Eu₂AgSi₃ [Fddd, #70] | r2SCAN meta-GGA | smallest silicon–silicon separation d_min 2.34 angstrom | dNN(Ag–Si) 2.48 angstrom | dNN(Eu–Si) 3.16 angstrom
Sr₃SbP [Pnma, #62] | r²SCAN+rVV10 | dNN(Sr–P) 2.96 angstrom | dNN(Sr–Sb) 3.31 angstrom
TlBeB₃O₆ [Pna2₁, #33] | r2SCAN meta-GGA | dNN(B–O) 1.33 angstrom | dNN(Be–O) 1.60 angstrom | dNN(Tl–O) 2.62 angstrom
K₆NpO₆ [R-3, #148] | r²SCAN+U | dNN(Np–O) 2.10 angstrom | dNN(K–O) 2.62 angstrom
YRhGa [Pnma, #62] | r2SCAN meta-GGA | dNN(Rh–Ga) 2.55 angstrom | dNN(Y–Rh) 2.93 angstrom
ScTe₅ [Cmcm, #63] | r²SCAN+rVV10 | smallest tellurium–tellurium separation d_min 2.71 angstrom | dNN(Sc–Te) 2.97 angstrom
Ti₆ZnBi₂ [P-62m, #189] | r2SCAN meta-GGA | dNN(Ti–Zn) 2.51 angstrom | dNN(Ti–Bi) 2.85 angstrom
Y₂SbH₃ [C2/m, #12] | r2SCAN meta-GGA | dNN(Y–H) 2.13 angstrom | smallest hydrogen–hydrogen separation d_min 2.15 angstrom | dNN(Y–Sb) 3.10 angstrom
La5Rh2Ga [I4/mcm] | r2SCAN meta-GGA | dNN(La–Rh) 2.97 angstrom | dNN(La–Ga) 3.37 angstrom
Na3MnSc2S6 [C2/m] | r2SCAN meta-GGA | dNN(Mn–S) 2.40 angstrom | dNN(Sc–S) 2.56 angstrom | dNN(Na–S) 2.80 angstrom
YScW2C3 [Cm] | r2SCAN meta-GGA | dNN(W–C) 2.03 angstrom | dNN(Sc–C) 2.31 angstrom | dNN(Y–C) 2.45 angstrom
Rb₄Fe₂O₅ [C2/c, #15] | r²SCAN+U | dNN(Fe–O) 1.82 angstrom | dNN(Rb–O) 2.73 angstrom
C17H20O3 [P-1] | r²SCAN+rVV10 | dNN(C–H) 1.08 angstrom | dNN(C–O) 1.22 angstrom | smallest carbon–carbon separation d_min 1.38 angstrom
TlFeO₃ [Pnma, #62] | r²SCAN+U | dNN(Fe–O) 2.01 angstrom | dNN(Tl–O) 2.23 angstrom
Au2SnTe3 [P-3m1] | r²SCAN+rVV10 | dNN(Au–Te) 2.79 angstrom | dNN(Au–Sn) 2.91 angstrom
Pd₂Pt₃Ga [C2/m, #12] | r2SCAN meta-GGA | dNN(Pt–Ga) 2.64 angstrom | dNN(Pd–Pt) 2.68 angstrom
Co₂RuAlC [P4/mmm, #123] | r2SCAN meta-GGA | dNN(Co–C) 1.87 angstrom | dNN(Ru–C) 1.99 angstrom | dNN(Ru–Al) 2.64 angstrom
Na2Ca3PuS6 [C2/m] | r2SCAN meta-GGA | dNN(Pu–S) 2.71 angstrom | dNN(Ca–S) 2.79 angstrom | dNN(Na–S) 2.88 angstrom
Ti₂Pt₉Ga [P4/mmm, #123] | r2SCAN meta-GGA | dNN(Ti–Pt) 2.71 angstrom | smallest platinum–platinum separation d_min 2.75 angstrom | dNN(Pt–Ga) 2.77 angstrom
V₂Ni₃Pd₂ [C2/m, #12] | r2SCAN meta-GGA | smallest nickel–nickel separation d_min 2.47 angstrom | dNN(V–Ni) 2.52 angstrom | dNN(Ni–Pd) 2.55 angstrom
Na₃Mn₃TaSe₈ [R-3m, #166] | r2SCAN meta-GGA | dNN(Ta–Se) 2.59 angstrom | dNN(Mn–Se) 2.61 angstrom | dNN(Na–Se) 2.97 angstrom
Rb₃La₂CeO₆ [C2/m, #12] | r²SCAN+U | dNN(Ce–O) 2.44 angstrom | dNN(La–O) 2.46 angstrom | dNN(Rb–O) 2.97 angstrom
Mg(HSeO₃)₂ [P2₁/c, #14] | r2SCAN meta-GGA | dNN(H–O) 1.01 angstrom | dNN(Se–O) 1.66 angstrom | dNN(Mg–O) 2.05 angstrom
Fe3Ir [P4/mmm] | r2SCAN meta-GGA | smallest iron–iron separation d_min 2.55 angstrom | dNN(Fe–Ir) 2.55 angstrom
Ca5CrN5 [Pbcm] | r2SCAN meta-GGA | dNN(Cr–N) 1.77 angstrom | dNN(Ca–N) 2.37 angstrom
C₇H₁₆N₂O₄ [P2₁, #4] | r²SCAN+rVV10 | dNN(H–N) 1.02 angstrom | dNN(C–H) 1.09 angstrom | dNN(C–O) 1.25 angstrom
KBaNbSe4 [P21/m] | r²SCAN+rVV10 | dNN(Nb–Se) 2.39 angstrom | dNN(Ba–Se) 3.28 angstrom | dNN(K–Se) 3.33 angstrom
C₃H₇N₃O₅ [C2/c, #15] | r²SCAN+rVV10 | dNN(H–O) 0.97 angstrom | dNN(H–N) 1.02 angstrom | dNN(C–O) 1.22 angstrom
Mg₃Au₇ [C2/m, #12] | r2SCAN meta-GGA | dNN(Mg–Au) 2.78 angstrom | smallest gold–gold separation d_min 2.87 angstrom
K₂SeS₂ [Cmc2₁, #36] | r²SCAN+rVV10 | dNN(Se–S) 2.24 angstrom | dNN(K–Se) 3.18 angstrom | dNN(K–S) 3.19 angstrom
Pb₂CdNpO₆ [P2₁/c, #14] | r2SCAN meta-GGA | dNN(Np–O) 1.99 angstrom | dNN(Cd–O) 2.28 angstrom | dNN(Pb–O) 2.40 angstrom
LaVN₃ [P1, #1] | r2SCAN meta-GGA | smallest nitrogen–nitrogen separation d_min 1.41 angstrom | dNN(V–N) 1.71 angstrom | dNN(La–N) 2.50 angstrom